Calculated properties

HSE12 gives Sn2SiGe in Imm2 a highest Gamma-point phonon wavenumber of the calculated cell of 376.8 cm^-1.
r²SCAN gives ZrBa2Li2SeS4 in C2/m, no. 12 a highest Gamma-point phonon wavenumber of the calculated cell of 415.0 cm^-1 and a mixing energy relative to Li2Ba2ZrS5 and Li2Ba2ZrSe5 in the C2/m structure of 5.456 meV per atom.
MACE-MPA-0 (machine-learned potential) predicts that SnAu4 in I4/m, no. 87 has a highest Gamma-point phonon wavenumber of the calculated cell of 100.0 cm^-1.
MACE-MPA-0 (machine-learned potential) gives dipalladium silicide (Pd2Si) in I4/mmm, no. 139 (remark: doubtful) a highest Gamma-point phonon wavenumber of the calculated cell of 347.3 cm^-1.
GGA-PBEsol predicts that Ga2SbAs in Cm, no. 8 has a highest Gamma-point phonon wavenumber of the calculated cell of 247.1 cm^-1 and a mixing energy relative to GaAs and GaSb in the P63mc structure of 30.20 meV per atom.
DFT-LDA gives Li2TeI3Br3 in Cm, no. 8 a highest Gamma-point phonon wavenumber of the calculated cell of 285.4 cm^-1 and a mixing energy relative to Li2TeI6 and Li2TeBr6 in the P-31m structure of 8.778 meV per atom.
HSE gives TaCrBa2O6 in Fm-3m, no. 225 (remark: not the ground state) a highest Gamma-point phonon wavenumber of the calculated cell of 813.8 cm^-1 and a max. atomic spin moment ms of 2.609 μB.
HSE gives GaLiSeS in I212121, no. 24 a highest Gamma-point phonon wavenumber of the calculated cell of 354.6 cm^-1, a mixing energy relative to LiGaS2 and LiGaSe2 in the I-42d structure of 5.416 meV per atom and a directionally averaged hole effective mass (harmonic mean) of 0.575 m0.